Computed values

When CaC2O4 in Pmna is calculated with DFT-r2SCAN, the mean Bader basin volume (Ca) is 12.1 Å³, the mean Bader basin volume (C) is 5.2 Å³ and the mean Bader basin volume (O) is 17.2 Å³.

When Ru2MnAl in #123 is calculated with DFT-r2SCAN, the mean Bader basin volume (Ru) is 18.9 Å³, the mean Bader basin volume (Mn) is 9.8 Å³ and the mean Bader basin volume (Al) is 5.2 Å³.

We ran DFT-r2SCAN on YPdZn in #62 and found that its mean Bader basin volume (Y) is 15.7 Å³, its mean Bader basin volume (Pd) is 25.1 Å³ and its mean Bader basin volume (Zn) is 17.4 Å³.

We ran r2SCAN+U on KLiNpBr5 in C2/c and found that its mean Bader basin volume (K) is 23.9 Å³, its mean Bader basin volume (Li) is 4.0 Å³, its mean Bader basin volume (Np) is 22.3 Å³ and its mean Bader basin volume (Br) is 45.1 Å³.

We ran DFT-r2SCAN on ErCuS2 in #62 and found that its mean Bader basin volume (Er) is 14.7 Å³, its mean Bader basin volume (Cu) is 13.3 Å³ and its mean Bader basin volume (S) is 26.4 Å³.

We ran DFT-r2SCAN on strontium hydride bromide (SrHBr) in #129 and found that its mean Bader basin volume (Sr) is 18.8 Å³, its mean Bader basin volume (H) is 11.9 Å³ and its mean Bader basin volume (Br) is 34.8 Å³.

We ran DFT-r2SCAN on LaMgPtAl in #38 and found that its mean Bader basin volume (La) is 24.2 Å³, its mean Bader basin volume (Mg) is 8.1 Å³, its mean Bader basin volume (Pt) is 38.0 Å³ and its mean Bader basin volume (Al) is 17.6 Å³.

When Fe6RhSi in P4/mmm is calculated with DFT-r2SCAN, the mean Bader basin volume (Fe) is 11.1 Å³, the mean Bader basin volume (Rh) is 16.1 Å³ and the mean Bader basin volume (Si) is 14.1 Å³.